Formula & Symmetry & Case & Method & Remark & Result \\
\hline
BaGa4O7 & Pmn21, no. 31 & substitutional Pr on the Ba site (Pr_Ba), growth conditions most conducive to defect formation & r²SCAN with HSE06 band edges & - & E_form (EF at midgap) 0.02 eV \\
La2MnGe4 & Amm2, no. 38 & - & r2SCAN meta-GGA & metallic, and in good metals electrons carry most of the heat & speed of longitudinal sound waves 4.43 km s⁻¹; speed of sound (transverse waves) 2.56 km s⁻¹; Debye sound velocity vD 2.84 km s⁻¹; θD 298 K; minimum lattice contribution to the thermal conductivity 0.66 W/(m K) \\
PbTe2 & Pa-3 & - & r²SCAN with spin–orbit coupling & The undoped crystal's own electrons and holes change the coefficient by 10 μV/K or more up to 10¹⁹ per cm³ at 300 K, up to 10²⁰ at 600 K and up to 10²¹ at 900 K, and the second set's often at heavier doping and lower temperature too. Those values, of which some even have their sign reversed, hang on the gap, and on giving electrons and holes the same relaxation time. r2SCAN can close a real gap. HSE06 gives these bands no gap & intrinsic Seebeck coefficient at 300 K -8 μV K⁻¹ \\
Cs2Pd3S4 & Fmmm, no. 69 & hole carriers & HSE06 with spin–orbit coupling & - & absolute Seebeck coefficient S(T = 300 K) at doping level N = 1e+18 cm⁻³ 680 μV K⁻¹; absolute Seebeck coefficient S(T = 300 K) at doping level N = 1e+19 cm⁻³ 481 μV K⁻¹; absolute Seebeck coefficient S(T = 300 K) at doping level N = 1e+20 cm⁻³ 285 μV K⁻¹; absolute Seebeck coefficient S(T = 300 K) at doping level N = 1e+21 cm⁻³ 99 μV K⁻¹ \\
SrCuF6 & R-3m & - & HSE06 hybrid DFT & - & maximum absolute site-projected moment within Cu spheres 0.65 μB \\
Hf4Mn2In5 & P2/m & - & r2SCAN meta-GGA & - & TC 273 K \\
V5MnRu4 & P4/mmm, no. 123 & - & r²SCAN with spin–orbit coupling & - & magnetic anisotropy energy density -0.11 MJ/m³ \\
Zr2VFe3 & P63/mmc, no. 194 & - & r²SCAN with spin–orbit coupling & - & magnetic anisotropy energy density 1.23 MJ/m³; MCA energy 0.18 meV per magnetic atom; magnetocrystalline anisotropy field μ₀H_A 6.5 T; κ (magnetic hardness) 2.60; theoretical maximum energy product 45 kJ/m³ \\
Hf2TiPt9 & P4/mmm & - & r2SCAN meta-GGA & - & principal component of the electric field gradient at the hafnium site 0.08 ×10²¹ V/m²; magnitude of the Hf quadrupole coupling constant 6.67 MHz; highest ν_NQR(Hf) 1.43 MHz \\
zircon (ZrSiO4) & - & La–La complex (La_Zr–La_Zr) & HSE06 hybrid DFT & - & (0/2-) transition level above the valence band 0.83 eV; (0/2-) transition level below the conduction band 5.64 eV \\
BaMgP & P4/nmm, no. 129 & - & r²SCAN+rVV10 & - & density of states at the Fermi level 0.31 per eV per atom; γ_bare 2.22 mJ/(mol K²) \\
Sb3Te2S & P-3m1, no. 164 & - & r²SCAN+rVV10 & - & principal component of the electric field gradient at the sulfur site -0.07 ×10²¹ V/m²; magnitude of the S quadrupole coupling constant 0.112 MHz; highest ν_NQR(S) 0.056 MHz \\